First-principles data

We ran r2SCAN on V3Os (Fm-3m) (element: N) and found that its average binding energy of interstitial N is 1.44 eV/atom, its volumetric strain ΔV/V0 due to filling with N is 20.8 %, its energy above the convex hull of competing phases when fully loaded with nitrogen is 257 meV atom⁻¹, its abs(ΔV)/number of N atoms inserted is 5.5 Å3 and its mean binding energy of the N atoms taken up on filling is 1.44 eV.